Computed values

HSE run on interstitial O2 molecule in a-InZnO with In:Zn = 2:1, averaged over sites bordering voids (remark: a learned potential made the glass; not checked against measurements, and a related check on crystals missed) finished: correlation energy U = 0.32 eV
TASK run on C vacancy near the interface of a SiO2 layer on 4H-SiC(1-100), 4H-SiC side of interface 1, depth 5.6 Å, site with 4 Si neighbors (remark: one site in one model; the same calculation in HSE06 missed its lab check) finished: spacing of the (q/q−1) and (q+1/q) charge transition levels, U_eff = ε(q/q−1) − ε(q+1/q), at q = -1 = -0.05 eV
r2SCAN+rVV10 run on interstitially incorporated H close to where an amorphous HfO2 film meets a single layer of WS2, 0.4 Å on the monolayer WS2 side of interface 1, bonded to 1 oxygen at charge +1 but to 1 hafnium at charge -1 (remark: one site in one model; its depth differs with its charge; the same calculation in HSE06 missed its lab check) finished: spacing of the (q/q−1) and (q+1/q) charge transition levels, U_eff = ε(q/q−1) − ε(q+1/q), at q = 0 = -3.27 eV
TASK run on an As vacancy near the interface of pseudomorphic In0.5Ga0.5P on GaAs(001), 2.1 Å into the GaAs from interface 1, at a site bonded to 4 Ga (remark: one site in one model; includes a wider rearrangement of the stack; the same calculation in HSE06 missed its lab check) finished: spacing of the (q/q−1) and (q+1/q) charge transition levels, U_eff = ε(q/q−1) − ε(q+1/q), at q = -1 = 0.55 eV
r²SCAN run on V_Al near the Al2O3/Al0.25Ga0.75N(0001) interface, 6.0 Å into Al0.25Ga0.75N from interface 1, Ga-polarity (0001) face of Al0.25Ga0.75N touching Al2O3, 4 bonds to N (remark: one site in one model; the same calculation in HSE06 missed its lab check) finished: spacing of the (q/q−1) and (q+1/q) charge transition levels, U_eff = ε(q/q−1) − ε(q+1/q), at q = -1 = 0.44 eV, spacing of the (q/q−1) and (q+1/q) charge transition levels, U_eff = ε(q/q−1) − ε(q+1/q), at q = -2 = 0.43 eV
HSE run on V_Si near the Si3N4/Si(111) interface, d = 7.0 Å into Si from interface 1, 4 bonded Si neighbours (remark: one site in one model; a nearby site is lower; a lower state of another sort isn't counted; not converged with the cell's size; this method missed its lab check) finished: spacing of the (q/q−1) and (q+1/q) charge transition levels, U_eff = ε(q/q−1) − ε(q+1/q), at q = -1 = 0.36 eV
HSE run on interstitial-type O defect near the boundary of non-crystalline Al2O3 on non-crystalline In3GaZn2O8, 2.7 Å into the amorphous In3GaZn2O8 from interface 1, bonded to 1 In + 1 O + 1 Zn at charge +1, bonded to 2 Ga + 1 In at charge -2 (remark: one site in one model; the defect moves or rebonds away from this site; not converged with the cell's size; its depth differs with its charge; this method missed its lab check) finished: spacing of the (q/q−1) and (q+1/q) charge transition levels, U_eff = ε(q/q−1) − ε(q+1/q), at q = 0 = 0.94 eV
TASK run on interstitial hydrogen close to the interface of o-Hf0.5Zr0.5O2(100) with amorphous Al2O3, 0.2 Å into orthorhombic Hf0.5Zr0.5O2 from interface 2, bonded to 1 O in charge state +1 and to 1 Al in charge state -1 (remark: one site in one model; the H stays a proton, with its electrons on the stack's own atoms; its depth differs with its charge; the same calculation in HSE06 missed its lab check) finished: spacing of the (q/q−1) and (q+1/q) charge transition levels, U_eff = ε(q/q−1) − ε(q+1/q), at q = 0 = -3.22 eV
r²SCAN run on near-interface O interstitial at Al2O3 on GaN(0001), 0.0 Å into the GaN from interface 2, the N face, (000-1), of GaN against Al2O3, bonded to 3 Ga at charge +2, bonded to 3 Al at charge -2 (remark: one site in one model; not converged with the cell's size; its depth differs with its charge; the same calculation in HSE06 missed its lab check) finished: spacing of the (q/q−1) and (q+1/q) charge transition levels, U_eff = ε(q/q−1) − ε(q+1/q), at q = -1 = -1.21 eV
HSE run on a Ga vacancy near the interface of HfO2 on GaN(0001), 6.1 Å into the GaN from interface 1, the Ga face, (0001), of GaN against HfO2, at a site bonded to 4 N (remark: one site in one model; not converged with the cell's size; this method missed its lab check) finished: spacing of the (q/q−1) and (q+1/q) charge transition levels, U_eff = ε(q/q−1) − ε(q+1/q), at q = -2 = -0.02 eV
TASK run on near-interface V_Si at SiO2/relaxed Si0.5Ge0.5(001), 0.8 Å into the Si0.5Ge0.5 from interface 2, at a site bonded to 1 Ge + 2 O + 1 Si (remark: one site in one model; the defect moves or rebonds away from this site; the same calculation in HSE06 missed its lab check) finished: spacing of the (q/q−1) and (q+1/q) charge transition levels, U_eff = ε(q/q−1) − ε(q+1/q), at q = -1 = 0.52 eV
HISS run on interstitial Si near the interface of SiO2 on Si3N4, 2.3 Å into the amorphous Si3N4 from interface 1, bonded to 2 N at charge +2, bonded to 1 N + 3 Si at charge -2 (remark: one site in one model; includes a wider rearrangement of the stack; the defect moves or rebonds away from this site; not converged with the cell's size; the same calculation in HSE06 missed its lab check) finished: spacing of the (q/q−1) and (q+1/q) charge transition levels, U_eff = ε(q/q−1) − ε(q+1/q), at q = -1 = 0.32 eV
r²SCAN run on Ga_As near the interface of Al2O3-capped, cation-terminated In0.5Ga0.5As(001), interface 1, upper (001) surface of In0.5Ga0.5As, cation-terminated, adjoining Al2O3: site 5.0 Å within In0.5Ga0.5As, bonded to 2 Ga + 2 In (remark: one site in one model; the same calculation in HSE06 missed its lab check) finished: spacing of the (q/q−1) and (q+1/q) charge transition levels, U_eff = ε(q/q−1) − ε(q+1/q), at q = 0 = 0.94 eV, spacing of the (q/q−1) and (q+1/q) charge transition levels, U_eff = ε(q/q−1) − ε(q+1/q), at q = -1 = 0.36 eV
r²SCAN run on an O vacancy near the interface of orthorhombic HfO2(100) on amorphous Al2O3, 2.1 Å into the orthorhombic HfO2 from interface 2, at a site bonded to 3 Hf (remark: one site in one model; the same calculation in HSE06 missed its lab check) finished: spacing of the (q/q−1) and (q+1/q) charge transition levels, U_eff = ε(q/q−1) − ε(q+1/q), at q = +1 = 0.40 eV, spacing of the (q/q−1) and (q+1/q) charge transition levels, U_eff = ε(q/q−1) − ε(q+1/q), at q = 0 = 1.31 eV, spacing of the (q/q−1) and (q+1/q) charge transition levels, U_eff = ε(q/q−1) − ε(q+1/q), at q = -1 = -0.18 eV
HSE06+D3(BJ) run on tungsten on the hafnium site near the a-HfO2/1L-WSe2 interface, layer: amorphous HfO2, distance from interface 1: 2.7 Å, bonded atoms: 7 O (remark: one site in one model; includes a wider rearrangement of the stack; not converged with the cell's size; this method missed its lab check) finished: spacing of the (q/q−1) and (q+1/q) charge transition levels, U_eff = ε(q/q−1) − ε(q+1/q), at q = 0 = 0.71 eV, spacing of the (q/q−1) and (q+1/q) charge transition levels, U_eff = ε(q/q−1) − ε(q+1/q), at q = -1 = 0.06 eV
r²SCAN run on V_As near the HfO2/GaAs(110) interface, 3.1 Å deep in GaAs, measured from interface 1 (upper (110) face of GaAs against HfO2), 4 Ga neighbours (remark: one site in one model; the defect moves or rebonds away from this site; the same calculation in HSE06 missed its lab check) finished: spacing of the (q/q−1) and (q+1/q) charge transition levels, U_eff = ε(q/q−1) − ε(q+1/q), at q = 0 = -0.34 eV, spacing of the (q/q−1) and (q+1/q) charge transition levels, U_eff = ε(q/q−1) − ε(q+1/q), at q = -1 = 0.93 eV
HSE run on an Al vacancy near the interface of pseudomorphic Al0.5Ga0.5N on GaN(0001), 6.0 Å into the Al0.5Ga0.5N from interface 2, the N face, (000-1), of GaN against Al0.5Ga0.5N, at a site bonded to 4 N (remark: one site in one model; a broken-symmetry spin state; this method missed its lab check) finished: spacing of the (q/q−1) and (q+1/q) charge transition levels, U_eff = ε(q/q−1) − ε(q+1/q), at q = 0 = 0.69 eV
HISS run on O atom in an interstitial position near the boundary between monoclinic HfO2(001) and amorphous SiO2, in m-HfO2, 0.1 Å from interface 1, coordinated to 1 O for q = +2 and 2 Si for q = -2 (remark: one site in one model; includes a wider rearrangement of the stack; the defect moves or rebonds away from this site; not converged with the cell's size; its depth differs with its charge; the same calculation in HSE06 missed its lab check) finished: spacing of the (q/q−1) and (q+1/q) charge transition levels, U_eff = ε(q/q−1) − ε(q+1/q), at q = +1 = -1.31 eV, spacing of the (q/q−1) and (q+1/q) charge transition levels, U_eff = ε(q/q−1) − ε(q+1/q), at q = 0 = 0.59 eV, spacing of the (q/q−1) and (q+1/q) charge transition levels, U_eff = ε(q/q−1) − ε(q+1/q), at q = -1 = 0.31 eV
HSE run on oxygen vacancy near the a-La2O3/a-HfO2 interface, layer: amorphous HfO2, distance from interface 2: 5.2 Å, bonded atoms: 3 Hf (remark: one site in one model; not converged with the cell's size; this method missed its lab check) finished: spacing of the (q/q−1) and (q+1/q) charge transition levels, U_eff = ε(q/q−1) − ε(q+1/q), at q = -1 = 0.23 eV
HSE run on interstitial H near the HfO2/InP(001) interface, the InP being In-terminated, 6.2 Å into the InP from interface 2, the lower cation-terminated (001) face of InP against HfO2, bonded to 1 P at charge +1, bonded to 1 In at charge -1 (remark: one site in one model; its depth differs with its charge; this method missed its lab check) finished: spacing of the (q/q−1) and (q+1/q) charge transition levels, U_eff = ε(q/q−1) − ε(q+1/q), at q = 0 = -0.73 eV
HISS run on Ga vacancy near the interface of SiO2 on the polar faces of Al0.25Ga0.75N, distance into Al0.25Ga0.75N from interface 1 of 5.8 Å, interface 1 being the metal-polar (0001) face of Al0.25Ga0.75N against SiO2, neighbours 4 N (remark: one site in one model; the defect moves or rebonds away from this site; not converged with the cell's size; an unsure charge correction; the same calculation in HSE06 missed its lab check) finished: spacing of the (q/q−1) and (q+1/q) charge transition levels, U_eff = ε(q/q−1) − ε(q+1/q), at q = +3 = 0.28 eV
HSE run on interstitial H near the Al2O3/InP(001) interface, the InP being In-terminated, 1.5 Å into the InP from interface 2, the lower cation-terminated (001) face of InP against Al2O3, bonded to 1 P at charge +1, bonded to 2 In at charge -1 (remark: one site in one model; this method missed its lab check) finished: spacing of the (q/q−1) and (q+1/q) charge transition levels, U_eff = ε(q/q−1) − ε(q+1/q), at q = 0 = -0.22 eV
HISS run on interstitial-type O defect near the boundary of non-crystalline Al2O3 on non-crystalline InGaZn4O7, on the a-Al2O3 side, 4.4 Å from interface 1, bonds to Al: 3 at charge +2, 4 at charge -2 (remark: one site in one model; the defect moves or rebonds away from this site; its depth differs with its charge; the same calculation in HSE06 missed its lab check) finished: spacing of the (q/q−1) and (q+1/q) charge transition levels, U_eff = ε(q/q−1) − ε(q+1/q), at q = 0 = 1.71 eV
r²SCAN run on an O vacancy near the interface of SiO2 on Si(110), 4.3 Å into the amorphous SiO2 from interface 1, at a site bonded to 2 Si (remark: one site in one model; the same calculation in HSE06 missed its lab check) finished: spacing of the (q/q−1) and (q+1/q) charge transition levels, U_eff = ε(q/q−1) − ε(q+1/q), at q = +1 = -2.01 eV
HSE run on interstitial-type C defect near the boundary of non-crystalline HfO2 on non-crystalline In3GaZn2O8, 0.9 Å into the amorphous In3GaZn2O8 from interface 2, bonded to 3 O at charge +4, bonded to 1 In + 2 O at charge +2 (remark: one site in one model; includes a wider rearrangement of the stack; not converged with the cell's size; its depth differs with its charge; this method missed its lab check) finished: spacing of the (q/q−1) and (q+1/q) charge transition levels, U_eff = ε(q/q−1) − ε(q+1/q), at q = +3 = -2.51 eV
HSE run on V_Ge near the HfO2/Ge(001) interface, Ge side of interface 1 (upper Ge(001) face adjoining HfO2), depth 7.5 Å, site with 4 Ge neighbors (remark: one site in one model; not converged with the cell's size; this method missed its lab check) finished: spacing of the (q/q−1) and (q+1/q) charge transition levels, U_eff = ε(q/q−1) − ε(q+1/q), at q = -2 = 0.46 eV
HSE run on interstitial gallium near the interface between amorphous SiO2 and amorphous InGaZnO4 in model 2, on the a-SiO2 side, 2.3 Å from interface 2, bonds to O: 5 at charge +3, 1 at charge +1 (remark: one site in one model; not converged with the cell's size; an unsure charge correction; its depth differs with its charge; this method missed its lab check) finished: spacing of the (q/q−1) and (q+1/q) charge transition levels, U_eff = ε(q/q−1) − ε(q+1/q), at q = +2 = -2.17 eV
TASK run on N_O near the SiO2/GaN polar-face interfaces, amorphous SiO2 on GaN(0001) (Ga face), interface no. 1, 0.7 Å from the interface into the SiO2, nearest neighbours 2 Ga + 1 Si (remark: one site in one model; the same calculation in HSE06 missed its lab check) finished: spacing of the (q/q−1) and (q+1/q) charge transition levels, U_eff = ε(q/q−1) − ε(q+1/q), at q = 0 = 1.48 eV
r²SCAN run on H interstitial near the interfaces of a HfO2/SiO2/Si(110) gate stack, 1.2 Å into the Si from interface 1, the upper (110) face of Si against SiO2, bonded to 1 O at charge +1, bonded to 1 Si at charge -1 (remark: one site in one model; its depth differs with its charge; the same calculation in HSE06 missed its lab check) finished: spacing of the (q/q−1) and (q+1/q) charge transition levels, U_eff = ε(q/q−1) − ε(q+1/q), at q = 0 = 0.03 eV
r²SCAN run on interstitial H near the interface of amorphous Al2O3 on bixbyite In2O3(001), 2.3 Å into the bixbyite In2O3 from interface 1, bonded to 1 O at charge +1, bonded to 2 In at charge -1 (remark: one site in one model; its depth differs with its charge; the same calculation in HSE06 missed its lab check) finished: spacing of the (q/q−1) and (q+1/q) charge transition levels, U_eff = ε(q/q−1) − ε(q+1/q), at q = 0 = -3.52 eV
HSE run on interstitial O in a non-crystalline In-Ga-Zn mixed oxide (In:Ga:Zn = 1:2:1 by moles of metal), site whose relaxed q = 0 state is a peroxy group, bonds in Å: first O to Ga 1.87 and Zn 2.22, second O to Zn 1.96 and In 2.15 (remark: a learned potential made the glass; not checked against measurements, and a related check on crystals missed; a single hole may be bound too weakly; one site in one model; includes a lasting rearrangement of the glass) finished: correlation energy U = -0.68 eV
TASK run on interstitial-type O defect near the boundary of non-crystalline HfO2 on non-crystalline In2O3, interface 2, depth 2.3 Å into a-In2O3, CN(In) = 1 and CN(O) = 1 for charge +2, CN(In) = 3 for charge -2 (remark: one site in one model; not converged with the cell's size; the same calculation in HSE06 missed its lab check) finished: spacing of the (q/q−1) and (q+1/q) charge transition levels, U_eff = ε(q/q−1) − ε(q+1/q), at q = +1 = 0.26 eV